Computed values

α-cristobalite SiO2(101) with 4.9 single silanols per nm², reaction O-Hf(C5H5)(NMe2)(OH)* + H2O → O-Hf(C5H5)(OH)2* + HNMe2 (co-reactant's ligand exchange; following O-H* + HfCp(NMe2)3 → O-Hf(C5H5)(NMe2)2* + HNMe2 and then O-Hf(C5H5)(NMe2)2* + H2O → O-Hf(C5H5)(NMe2)(OH)* + HNMe2; the grafted Hf is bonded to one O of the surface), 1.63 nm² cell by ωB97M-V//r2SCAN+rVV10 (remark: r2SCAN+rVV10 missed its lab check on barriers) => transition-state energy relative to the adsorbed state 0.28 eV, energy of the transition state above the separated reactants -0.38 eV, reverse barrier from the adsorbed products 1.01 eV, overall kinetic barrier for reaction and desorption (largest cumulative climb between any state and a later one) 0.84 eV